Zn on Hf's site near the interface of amorphous HfO2 on amorphous In3GaZn2O8, 0.9 Å into the amorphous HfO2 from interface 2, at a site bonded to 8 O
functional: TASK
remark: one site in one model; a metastable level in HSE06; the glass itself may hold the carrier; includes a wider rearrangement of the stack; involves a charge at which the stack's own anions bond to each other; the same calculation in HSE06 missed its lab check
defect level (+1/0) above E$_{V}$ of a-In$_{3}$GaZn$_{2}$O$_{8}$: 0.11 eV
defect level (0/-1) above E$_{V}$ of a-In$_{3}$GaZn$_{2}$O$_{8}$: 0.70 eV